{"formula": "PuVF6", "sg": "P-1", "xc": "r2SCAN+U", "distance between the nearest vanadium and fluorine atoms [Å]": 1.91, "distance between the nearest plutonium and fluorine atoms [Å]": 2.28}
{"formula": "GdOsRhSi2", "sg": "I-4m2", "xc": "DFT (r2SCAN)", "distance between the nearest osmium and silicon atoms [Å]": 2.38, "distance between the nearest rhodium and silicon atoms [Å]": 2.38, "distance between the nearest gadolinium and silicon atoms [Å]": 3.18}
{"formula": "Sr2YCr3O8", "sg": "P4/mmm", "xc": "r2SCAN+U", "distance between the nearest chromium and oxygen atoms [Å]": 1.85, "distance between the nearest yttrium and oxygen atoms [Å]": 2.39, "distance between the nearest strontium and oxygen atoms [Å]": 2.61}
{"formula": "La2RhIrGe2", "sg": "Pmc2_1", "xc": "DFT (r2SCAN)", "distance between the nearest iridium and germanium atoms [Å]": 2.56, "distance between the nearest rhodium and germanium atoms [Å]": 2.61, "distance between the nearest lanthanum and rhodium atoms [Å]": 2.92, "distance between the nearest lanthanum and iridium atoms [Å]": 2.94}
{"formula": "C6H12CaN4O9S2", "sg": "P-1", "xc": "r2SCAN+rVV10", "distance between the nearest calcium and oxygen atoms [Å]": 2.34}
{"formula": "MgPdSn3", "sg": "C2/m", "xc": "DFT (r2SCAN)", "distance between the nearest magnesium and palladium atoms [Å]": 2.67, "distance between the nearest palladium and tin atoms [Å]": 2.70}
{"formula": "C12H24S4", "sg": "P2_1", "xc": "r2SCAN+rVV10", "distance between the nearest carbon and hydrogen atoms [Å]": 1.09, "distance between the nearest carbon and sulfur atoms [Å]": 1.81}
{"formula": "MgFeTiO4", "sg": "P4_1", "xc": "r2SCAN+U", "distance between the nearest titanium and oxygen atoms [Å]": 1.83, "distance between the nearest iron and oxygen atoms [Å]": 2.07, "distance between the nearest magnesium and oxygen atoms [Å]": 2.08}
{"formula": "Sr5Ag2Sn", "sg": "I4/mcm", "xc": "DFT (r2SCAN)", "closest Ag–Ag contact distance [Å]": 2.79, "distance between the nearest strontium and silver atoms [Å]": 3.40, "distance between the nearest strontium and tin atoms [Å]": 3.58}
{"formula": "KMg2Cd2As3", "sg": "R-3m", "xc": "r2SCAN+rVV10", "distance between the nearest magnesium and arsenic atoms [Å]": 2.59, "distance between the nearest cadmium and arsenic atoms [Å]": 2.62, "distance between the nearest potassium and arsenic atoms [Å]": 3.38}
{"formula": "trizinc diborate", "sg": "P-1", "xc": "DFT (r2SCAN)", "distance between the nearest boron and oxygen atoms [Å]": 1.37, "distance between the nearest zinc and oxygen atoms [Å]": 1.91}
{"formula": "CmZnSbO", "sg": "P4/nmm", "xc": "DFT (r2SCAN)", "dNN(Cm–O) [Å]": 2.35, "distance between the nearest zinc and antimony atoms [Å]": 2.70}
{"formula": "Ca2Ir3As4", "sg": "Fmmm", "xc": "DFT (r2SCAN)", "distance between the nearest iridium and arsenic atoms [Å]": 2.45, "distance between the nearest calcium and arsenic atoms [Å]": 3.18}
{"formula": "La2CuPdO6", "sg": "P2_1/c", "xc": "DFT (r2SCAN)", "distance between the nearest copper and oxygen atoms [Å]": 1.99, "distance between the nearest palladium and oxygen atoms [Å]": 2.03, "distance between the nearest lanthanum and oxygen atoms [Å]": 2.41}
{"formula": "Cs2ZrP2", "sg": "Ibam", "xc": "r2SCAN+rVV10", "distance between the nearest zirconium and phosphorus atoms [Å]": 2.54, "distance between the nearest cesium and phosphorus atoms [Å]": 3.57}
{"formula": "K2AgLaBr6", "sg": "P2_1/c", "xc": "r2SCAN+rVV10", "distance between the nearest silver and bromine atoms [Å]": 2.84, "distance between the nearest lanthanum and bromine atoms [Å]": 2.93, "distance between the nearest potassium and bromine atoms [Å]": 3.26}
{"formula": "Zr2NiGe", "sg": "P2_1/m", "xc": "DFT (r2SCAN)", "distance between the nearest nickel and germanium atoms [Å]": 2.45, "distance between the nearest zirconium and nickel atoms [Å]": 2.65}
{"formula": "Bi3AuO7", "sg": "C222_1", "xc": "DFT (r2SCAN)", "distance between the nearest gold and oxygen atoms [Å]": 2.02, "distance between the nearest bismuth and oxygen atoms [Å]": 2.26}
{"formula": "Tl2PmTbS4", "sg": "P2/m", "xc": "r2SCAN+rVV10", "distance between the nearest terbium and sulfur atoms [Å]": 2.76, "distance between the nearest promethium and sulfur atoms [Å]": 2.81, "distance between the nearest thallium and sulfur atoms [Å]": 3.20}
{"formula": "NbVO4", "sg": "C222_1", "xc": "r2SCAN+U", "distance between the nearest niobium and oxygen atoms [Å]": 1.93, "distance between the nearest vanadium and oxygen atoms [Å]": 1.97}
{"formula": "RbBe2AlF8", "sg": "R-3m", "xc": "DFT (r2SCAN)", "distance between the nearest beryllium and fluorine atoms [Å]": 1.48, "distance between the nearest aluminum and fluorine atoms [Å]": 1.79, "distance between the nearest rubidium and fluorine atoms [Å]": 3.01}
{"formula": "SrCaBi4", "sg": "Pm", "xc": "r2SCAN+rVV10", "closest Bi–Bi contact distance [Å]": 3.14, "distance between the nearest calcium and bismuth atoms [Å]": 3.36, "distance between the nearest strontium and bismuth atoms [Å]": 3.41}
{"formula": "Cs2MgZnAs2", "sg": "Ibam", "xc": "r2SCAN+rVV10", "distance between the nearest zinc and arsenic atoms [Å]": 2.62, "distance between the nearest magnesium and arsenic atoms [Å]": 2.70, "distance between the nearest cesium and arsenic atoms [Å]": 3.48}
{"formula": "InAlRuO6", "sg": "P-31c", "xc": "DFT (r2SCAN)", "distance between the nearest aluminum and oxygen atoms [Å]": 1.89, "distance between the nearest ruthenium and oxygen atoms [Å]": 1.91, "distance between the nearest indium and oxygen atoms [Å]": 2.18}